rhombohedral intermetallic Co3PtCu3 [R3m] by EAM (force field) → shear modulus (Hill average) 52.07 GPa, Young's modulus (Hill average) 139.7 GPa, elastic constant C11 237.5 GPa, elastic constant C12 114.2 GPa, elastic constant C13 89.31 GPa, elastic constant C33 259.4 GPa
tetragonal rubidium palladium iodide (Rb2PdI6) [I4/m], (101)-oriented surface, 6.3 Å slab by HSE06 hybrid DFT → calculated smallest direct gap 1.328 eV
monoclinic ordered PtS0.5SeTe0.5 [Pm] by r²SCAN+D3(BJ) → lattice constant a 5.229 Å, lattice constant b 3.764 Å, lattice constant c 13.03 Å
intermetallic Ru2CuAl3, slab cut parallel to the (010) plane, ~12 Å slab cut parallel to {110} of the cubic parent structure, with W occupying the outermost Ru sites by rMS-RPBEl → calculated band gap 0.00 eV
orthorhombic titanium tantalum boride (TiTaB3) [Cmcm], (001)-oriented surface, 6.1 Å slab by optB88-vdW → work function 4.19 eV
orthorhombic RbIO3 [Pmn2_1], point defect F_O (2-fold site), on 1 of 24 sublattice sites by PBEsol+D3 (remark: doubtful: it includes the strain energy of another functional's geometry) → substitution energy -1.32 eV
monoclinic intermetallic V4W5 [C2/m], (001)-oriented surface, 19.5 Å slab by DFT (PBEsol) → density of states within about 0.2 eV of the Fermi level 0.804 states/eV per atom
B2 ScAl by DFT (PBEsol) → volume 18.7 Å³/atom
monoclinic ordered Mg0.25Zn0.75S0.25Se0.75 [Cm], neutral point defect V_Mg, supercell size: 32 atoms, reference: pure elements by r2SCAN meta-GGA → defect formation energy 5.45 eV
tetragonal intermetallic CaMg4Ag2 [P4_2/mnm], neutral point defect V_Ca, supercell size: 28 atoms, reference: pure elements by optPBE-vdW (remark: doubtful: it includes the strain energy of another functional's geometry) → defect formation energy 2.33 eV
NiCu5Al4 [P3m1] by HSE06 hybrid DFT → density of states within about 0.4 eV of the Fermi level 0.338 states/eV per atom
monoclinic copper bromide (CuBr2) [C2/m], two-dimensional structure, 3L by DFT-LDA → density of states within about 0.2 eV of the Fermi level 0.698 states/eV per atom